Computed values

We ran the study of adsorption in BEEF-vdW (on RPBE's structures) on a (0001)-oriented surface of C40 TaSi₂ (space group P6₄22) and found that its BEEF-vdW error estimate for E_ads(H) is 0.18 eV, its BEEF-vdW ensemble spread in ΔE_ads(CO) is 0.11 eV and its BEEF-vdW ensemble spread of the difference between the H* and CO* binding energies is 0.17 eV.

We ran the study of adsorption in BEEF-vdW (on RPBE's structures) on the (130) surface of V3GaO (space group Cmcm) and found that its BEEF-vdW error estimate for E_ads(H) is 0.08 eV.

We ran the study of adsorption in BEEF-vdW (on RPBE's structures) on a (001)-oriented surface of LaNi₃In₆ (space group Pmmn) and found that its BEEF-vdW error estimate for E_ads(H) is 0.11 eV, its BEEF-vdW ensemble spread in ΔE_ads(CO) is 0.14 eV and its BEEF-vdW ensemble spread of the difference between the H* and CO* binding energies is 0.15 eV.

When the (0001) surface of Ti4VSi3 (space group P-31m) (slab: large) is calculated with the study of adsorption in BEEF-vdW (on RPBE's structures), the BEEF-vdW error estimate for E_ads(H) is 0.09 eV, the BEEF-vdW ensemble spread in ΔE_ads(OH) is 0.29 eV and the BEEF-vdW ensemble spread of the difference between the H* and OH* binding energies is 0.22 eV.

When a (311)-oriented surface of cubic Laves phase HfW₂ is calculated with the study of adsorption in BEEF-vdW (on RPBE's structures), the BEEF-vdW error estimate for E_ads(H) is 0.09 eV.

When a (100)-oriented surface of WMoB (space group Fmmm) is calculated with the study of adsorption in BEEF-vdW (on RPBE's structures), the BEEF-vdW error estimate for E_ads(H) is 0.06 eV, the BEEF-vdW ensemble spread in ΔE_ads(CO) is 0.30 eV and the BEEF-vdW ensemble spread of the difference between the H* and CO* binding energies is 0.28 eV.

When a (201)-oriented surface of Th₂Cu₂Au (space group P4/mbm) is calculated with the study of adsorption in BEEF-vdW (on RPBE's structures), the BEEF-vdW error estimate for E_ads(H) is 0.07 eV, the BEEF-vdW ensemble spread in ΔE_ads(CO) is 0.28 eV and the BEEF-vdW ensemble spread of the difference between the H* and CO* binding energies is 0.25 eV.

We ran the study of adsorption in BEEF-vdW (on RPBE's structures) on the (101) surface of orthorhombic TiNiSi (space group Pnma) and found that its BEEF-vdW error estimate for E_ads(H) is 0.06 eV, its BEEF-vdW ensemble spread in ΔE_ads(OH) is 0.23 eV and its BEEF-vdW ensemble spread of the difference between the H* and OH* binding energies is 0.20 eV.

When the (10-14) surface of Fe2Co3Ga (space group P-3m1) is calculated with the study of adsorption in BEEF-vdW (on RPBE's structures), the BEEF-vdW error estimate for E_ads(H) is 0.08 eV, the BEEF-vdW error estimate for E_ads(Cl) is 0.14 eV and the σ_BEEF-vdW(ΔE_ads(H) − ΔE_ads(Cl)) is 0.14 eV.

When a (211)-oriented surface of Ta₂Co (space group I4/mcm) is calculated with the study of adsorption in BEEF-vdW (on RPBE's structures), the BEEF-vdW error estimate for E_ads(H) is 0.06 eV.

When a (111)-oriented surface of VZnAl₂ (space group P4/mmm) is calculated with the study of adsorption in BEEF-vdW (on RPBE's structures), the BEEF-vdW error estimate for E_ads(H) is 0.06 eV, the BEEF-vdW ensemble spread in ΔE_ads(OH) is 0.30 eV and the BEEF-vdW ensemble spread of the difference between the H* and OH* binding energies is 0.26 eV.

We ran the study of adsorption in BEEF-vdW (on RPBE's structures) on a (100)-oriented surface of ScTi₂N (space group Cmmm) and found that its BEEF-vdW error estimate for E_ads(H) is 0.11 eV.

When the (010) surface of Ca3Ni2As3 (space group Cmcm) is calculated with the study of adsorption in BEEF-vdW (on RPBE's structures), the BEEF-vdW error estimate for E_ads(H) is 0.08 eV, the BEEF-vdW error estimate for E_ads(S) is 0.16 eV and the σ_BEEF-vdW(ΔE_ads(H) − ΔE_ads(S)) is 0.15 eV.

When a (100)-oriented surface of beta-La is calculated with the study of adsorption in BEEF-vdW (on RPBE's structures), the BEEF-vdW error estimate for E_ads(H) is 0.12 eV, the BEEF-vdW ensemble spread in ΔE_ads(CO) is 0.37 eV and the BEEF-vdW ensemble spread of the difference between the H* and CO* binding energies is 0.34 eV.

When a (0001)-oriented surface of IrCu₂ (space group P3̄m1) (slab: large) is calculated with the study of adsorption in BEEF-vdW (on RPBE's structures), the BEEF-vdW error estimate for E_ads(H) is 0.09 eV, the BEEF-vdW ensemble spread in ΔE_ads(CO) is 0.11 eV and the BEEF-vdW ensemble spread of the difference between the H* and CO* binding energies is 0.11 eV.

We ran the study of adsorption in BEEF-vdW (on RPBE's structures) on a (110)-oriented surface of epsilon-Ti₂N and found that its BEEF-vdW error estimate for E_ads(H) is 0.11 eV.

When the (010) surface of TaGa2 (space group Cmcm) (slab: large) is calculated with the study of adsorption in BEEF-vdW (on RPBE's structures), the BEEF-vdW error estimate for E_ads(H) is 0.14 eV.

When the (100) surface of Zr2Ga3 (space group Fdd2) is calculated with the study of adsorption in BEEF-vdW (on RPBE's structures), the BEEF-vdW error estimate for E_ads(H) is 0.07 eV.

When a (001)-oriented surface of ordered Hf₀.₂Ti₀.₈Te₂ (space group C2/m) (slab: large) is calculated with the study of adsorption in BEEF-vdW (on RPBE's structures), the BEEF-vdW error estimate for E_ads(H) is 0.08 eV.

When a (101̄0)-oriented surface of TiCrAs₂ (space group P3̄m1) is calculated with the study of adsorption in BEEF-vdW (on RPBE's structures), the BEEF-vdW error estimate for E_ads(H) is 0.16 eV, the BEEF-vdW error estimate for E_ads(O) is 0.32 eV and the σ_BEEF-vdW(ΔE_ads(H) − ΔE_ads(O)) is 0.21 eV.

We ran the study of adsorption in BEEF-vdW (on RPBE's structures) on a (001)-oriented surface of ZrPd₅Si (space group P4/mmm) (slab: large) and found that its BEEF-vdW error estimate for E_ads(H) is 0.07 eV, its BEEF-vdW error estimate for E_ads(S) is 0.20 eV and its σ_BEEF-vdW(ΔE_ads(H) − ΔE_ads(S)) is 0.22 eV.

We ran the study of adsorption in BEEF-vdW (on RPBE's structures) on a (110)-oriented surface of Heusler Au₂ZrIn (space group Fm3̄m) and found that its BEEF-vdW error estimate for E_ads(H) is 0.09 eV, its BEEF-vdW ensemble spread in ΔE_ads(CO) is 0.13 eV and its BEEF-vdW ensemble spread of the difference between the H* and CO* binding energies is 0.16 eV.

When the (110) surface of Hf3Ni4As4 (space group Immm) (slab: large) is calculated with the study of adsorption in BEEF-vdW (on RPBE's structures), the BEEF-vdW error estimate for E_ads(H) is 0.23 eV, the BEEF-vdW error estimate for E_ads(Cl) is 0.26 eV and the σ_BEEF-vdW(ΔE_ads(H) − ΔE_ads(Cl)) is 0.07 eV.

When the (105) surface of V3Cr2 (space group I4/mmm) (slab: large) is calculated with the study of adsorption in BEEF-vdW (on RPBE's structures), the BEEF-vdW error estimate for E_ads(H) is 0.05 eV.

We ran the study of adsorption in BEEF-vdW (on RPBE's structures) on a (130)-oriented surface of V₃AsO (space group Cmcm) (slab: large) and found that its BEEF-vdW error estimate for E_ads(H) is 0.10 eV.

We ran the study of adsorption in BEEF-vdW (on RPBE's structures) on a (011̄1)-oriented surface of Mg₂Pt₂Ga (space group P3̄m1) (slab: large) and found that its BEEF-vdW error estimate for E_ads(H) is 0.12 eV, its BEEF-vdW ensemble spread in ΔE_ads(CO) is 0.17 eV and its BEEF-vdW ensemble spread of the difference between the H* and CO* binding energies is 0.07 eV.

We ran the study of adsorption in BEEF-vdW (on RPBE's structures) on a (011)-oriented surface of NiPdSi₂ (space group P2₁/m) (slab: large) and found that its BEEF-vdW error estimate for E_ads(H) is 0.09 eV, its BEEF-vdW error estimate for E_ads(S) is 0.11 eV and its σ_BEEF-vdW(ΔE_ads(H) − ΔE_ads(S)) is 0.12 eV.

When the (111) surface of Ta5AuS (space group F-43m) is calculated with the study of adsorption in BEEF-vdW (on RPBE's structures), the BEEF-vdW error estimate for E_ads(H) is 0.07 eV.

When the (101) surface of W2Si (space group Fddd) is calculated with the study of adsorption in BEEF-vdW (on RPBE's structures), the BEEF-vdW error estimate for E_ads(H) is 0.07 eV.

When a (001)-oriented surface of CaNiAs₂ (space group Cmcm) is calculated with the study of adsorption in BEEF-vdW (on RPBE's structures), the BEEF-vdW error estimate for E_ads(H) is 0.09 eV, the BEEF-vdW error estimate for E_ads(S) is 0.17 eV and the σ_BEEF-vdW(ΔE_ads(H) − ΔE_ads(S)) is 0.17 eV.

We ran the study of adsorption in BEEF-vdW (on RPBE's structures) on a (201)-oriented surface of B20 RhSi (slab: large) and found that its BEEF-vdW error estimate for E_ads(H) is 0.10 eV.

We ran the study of adsorption in BEEF-vdW (on RPBE's structures) on a (023)-oriented surface of HfTa₂N₄ (space group Cmcm) and found that its BEEF-vdW error estimate for E_ads(H) is 0.09 eV.